DFT results

With BEEF-vdW, we obtain for AuYMg₂ in Cmcm, orthorhombic (remark: doubtful: it includes the strain energy of another functional's geometry) an E_form of -0.47 eV per atom.

With rMS-RPBEl, we obtain for the (110) surface of CaYAuAg in F-43m (7.6 Å film) (remark: doubtful: it includes the strain energy of another functional's geometry) a specific surface energy of 0.78 J m-2.

With HSE06, we obtain for NiIr₃(100) in I4/mmm, tetragonal (7.5 Å film) a vacuum work function of 5.49 eV.

Calculations on CoFe₃Mn in Imm2, orthorhombic with PBEsol (remark: doubtful) yield a minimum optical phonon frequency ω_min at the Γ point (imaginary modes negative) of 145.5 1/cm.

Calculations on Sb₅Se₈(001) in F-43m, cubic (17.5 Å film) with PBEsol (remark: doubtful: the cells may differ in a second way, such as a distortion that only some of them made, so their differences needn't come from the stated change) yield a specific surface energy of 0.13 J m-2.

With HSE06, we obtain for C substituting for N (C_N) (site 4 of 4) in ordered Ta₀.₈₇₅Nb₀.₁₂₅N in C2, monoclinic (1 in 24) a ΔE_sub of 1.61 eV.

With HISS, we obtain for MoTi₂HfN₄(11-20) in P-3m1, trigonal (5.9 Å film) (remark: doubtful: it includes the strain energy of another functional's geometry) a specific surface energy of 2.11 J m-2.

With HSE06, we obtain for a neutral Cu-on-Mg antisite (Cu_Mg) in Cu₃Pd₃Mg₂ in Pmmm, orthorhombic (32-atom cell, from the pure elements) (remark: doubtful: it includes the strain energy of another functional's geometry) an energy of formation of 1.22 eV.